Computed values

## cesium cadmium tin telluride (Cs₂Cd₂SnTe₄) (space group C2/m)
SevenNet-l3i5 (machine-learned potential) results
compression modulus: 14 GPa

## CoNi2, (0001) film, about 12 Å thick ({111} on the underlying cubic axes), with Pt for the outermost Ni
DFT-LDA results
density of states within about 0.2 eV of the Fermi energy: 1.143 states/eV per atom
spin polarization near the Fermi level: -69.61 %
largest single-site spin moment (m_max): 1.801 μ_B

## magnesium cadmium sulfide (MgCdS₂) (space group P4̄m2), (100) facet, 6.1 Å film
r2SCAN meta-GGA results
calculated lowest direct band-gap energy E_dir: 2.656 eV

## Cd3SnAt8 (space group Pm)
r2SCAN+rVV10 results
compression modulus: 18 GPa

## barium lanthanum tantalum oxide (Ba₂LaTaO₆) (space group C2/m), P_O (4-fold site), 1 in 24
r2SCAN meta-GGA results
calculated largest energy gap near the Fermi level: 1.296 eV
calculated energy separation between the highest filled and lowest empty states: 1.296 eV

## CoPt₂Pd intermetallic (space group R3̄m), (112̄0) facet, 4.1 Å film
DFT (PBEsol) results
magnetization M: 0.91 μ_B/atom

## Ir6TeS3 (space group R3)
r2SCAN meta-GGA results
heat of formation: 0.20 eV per atom

## yttrium zirconium nitride (YZrN₂) (space group R3̄m)
mBEEF results
calculated bandgap: 0.00 eV

## barium magnesium oxide (BaMgO₂) (space group P3₁21)
DFT (PBEsol) results
compression modulus: 86 GPa

## yttrium gold silicide (YAuSi) (space group Pnma)
SevenNet-0 (machine-learned potential) results
compression modulus: 97 GPa

## MnFe₄Ni intermetallic (space group Amm2)
MEAM (force field) results
compression modulus: 166 GPa

## Ga₂SSeTe (space group Cm)
DFT (PBEsol) results
remark: without LO-TO splitting
ω_max(Γ): 319 cm-1

## MgRbH₂F (space group P4/mmm), Mgᵢ×, 40-atom cell, from the pure elements
DFT (PBEsol) results
formation energy: 5.15 eV

## titanium indium bismuth nitride (Ti₄InBiN₂) (space group P6̄m2), (112̄0) facet, 6.4 Å film
HSE06 hybrid DFT results
remark: doubtful: it includes the strain energy of another functional's geometry
surface energy: 1.35 J m⁻²

## NiAl₈MoTiTa (space group P3m1)
HSE06 hybrid DFT results
density of states within about 0.4 eV of the Fermi energy: 0.253 states/eV per atom

## magnesium palladium antimonide (Mg₂Pd₃Sb) (space group P3̄m1), (101̄0) facet, 11.7 Å film
r2SCAN meta-GGA results
calculated bandgap: 0.00 eV

## AuB (space group Fmmm)
DFT (PBEsol) results
atomic volume: 14.1 Å³/atom

## Ta₄Ti₄C₇N (space group C2/m), close pair
DFT (PBEsol) results
remark: doubtful
pair association energy (negative favors association): 0.141 eV

## magnesium vanadium aluminum carbide (MgV₄AlC₂) (space group P6̄m2), Al_V× (site 1 of 2), 32-atom cell, from the pure elements
LAK results
remark: doubtful: it includes the strain energy of another functional's geometry
formation energy: 1.51 eV

## potassium rhodium phosphide (KRh₂P₂) (space group I4/mmm)
MS-B86bl results
density of states within about 0.2 eV of the Fermi energy: 0.278 states/eV per atom

## LaPdCd intermetallic (space group P6̄2m), (101̄0) facet, 6.6 Å film
HSE06 hybrid DFT results
calculated bandgap: 0.00 eV

## ScSb5Se3Te6 (space group Cm)
DFT-LDA results
calculated lowest direct band-gap energy E_dir: 0.575 eV

## BaPbHfZrO6 (space group F-43m)
DFT (PBEsol) results
atomic volume: 14.3 Å³/atom

## indium gallium antimonide (InGa₄Sb₅) (space group I4̄), (100) facet, 19.6 Å film
DFT-LDA results
E_vac − E_CBM: 4.16 eV

## indium gallium aluminum antimonide (In₂Ga₃Al₂Sb₇) (space group Imm2), Alᵢ×, 28-atom cell
HSE12 results
remark: doubtful
total spin moment m_s of the cell: 0.500 μ_B
largest single-site spin moment (m_max): 0.095 μ_B

## Mn2CoFe3 (space group P-3m1)
r2SCAN-L results
density of states within about 0.4 eV of the Fermi energy: 0.996 states/eV per atom
spin polarization near the Fermi level: 36.29 %
largest single-site spin moment (m_max): 2.182 μ_B

## calcium tin oxide (Ca₆Sn₂O) (space group P3̄m1), (101̄1) facet, 12.3 Å film
DFT (PBEsol) results
surface energy: 0.80 J m⁻²

## Bi2CuO4 (space group P4/ncc), Pt substituting for Cu, 1 in 4
DFT (PBEsol) results
remark: not the ground state; doubtful: the moment doesn't fit the electron count, so bands are partly filled on this k-mesh
calculated largest energy gap near the Fermi level: 0.660 eV
calculated energy separation between the highest filled and lowest empty states: 0.000 eV
experiment: Bi2CuO4 (P4/ncc): band gap = 1.8 eV (p-type)

## indium gallium nitride (InGaN₂), film with its surfaces parallel to the (100) planes, about 8 Å thick ({11-20} on the underlying hexagonal axes), with Al for the outermost In
DFT (PBEsol) results
average nearest-neighbor distance: 1.921 Å
separation of the outermost nuclei along the surface normal: 6.742 Å
distance from a substituted site to the nearest host atom in the film: 1.806 Å

## cesium copper selenide (CsCuSe) (space group Cmcm), (100) facet, 10.9 Å film
HISS+SOC results
calculated bandgap: 2.15 eV

## La₂Sc intermetallic, film with its surfaces parallel to the (110) planes, about 10 Å thick, with Y for the outermost La
HSE06 hybrid DFT results
density of states within about 0.2 eV of the Fermi energy: 1.337 states/eV per atom

## yttrium nickel germanide (YNiGe) (space group Pnma), V_Ge×, 24-atom cell, from the pure elements
r2SCAN meta-GGA results
formation energy: 2.97 eV